| formula | symmetry | system | functional | volume [Å³/atom] |
|---|---|---|---|---|
| In₆N₂P₂SbAs | P3m1, #156 | 2/2 superlattice | GGA-PBEsol | 24.0 |
| Re₃Ir | I4/mmm, #139 | - | PET-OMat-S (machine-learned potential) | 14.9 |
| Sn2Ge2SSeTe2 | Pm | 2 + 2 superlattice | r²SCAN+rVV10 | 27.4 |
| Na₂BiSbS₃Te | Cm, #8 | 2/2 superlattice | GGA-PBE | 26.3 |